Task: estimate the DFT (r2SCAN) result for Y2GaAs [Cmcm, No. 63].
Answer: resistivity times mean free path along worst axis 143 ×10⁻¹⁶ Ω m²

Task: estimate the DFT (r2SCAN) result for Sc2MnRh5B2 [P4/mbm, No. 127].
Answer: resistivity times mean free path along worst axis 41.5 ×10⁻¹⁶ Ω m² and spin polarisation of current 44 %

Task: estimate the DFT (r2SCAN) result for Sr2Ca2Zn [I4/mmm, No. 139].
Answer: resistivity times mean free path along worst axis 19.2 ×10⁻¹⁶ Ω m² and spin polarisation of current -5 %

Q: What does DFT (r2SCAN) give for CaAgZn [C2/m]?
A: The resistivity times mean free path along worst axis is 17.1 ×10⁻¹⁶ Ω m².

Q: What does DFT (r2SCAN) give for BaFeAgP [P4/nmm, No. 129]?
A: The resistivity times mean free path along worst axis is 66.2 ×10⁻¹⁶ Ω m².

Q: What does DFT (r2SCAN) give for Y2AlSn [Amm2, No. 38]?
A: The resistivity times mean free path along worst axis is 65.5 ×10⁻¹⁶ Ω m².

Q: What does DFT (r2SCAN) give for ZrZn2Si [P4/mmm, No. 123]?
A: The resistivity times mean free path along worst axis is 17.3 ×10⁻¹⁶ Ω m².

Q: What does DFT (r2SCAN) give for YNi5Ge3 [Pnma, No. 62]?
A: The resistivity times mean free path along worst axis is 38.4 ×10⁻¹⁶ Ω m².